Simulation summary

Calculations on ordered Ba$_{0.5}$Ca$_{0.5}$MgBi$_{2}$ in #74 with GGA-PBEsol yield an energy of mixing from BaMgBi2 and CaMgBi2 in the P4/nmm structure of 16.28 meV/atom.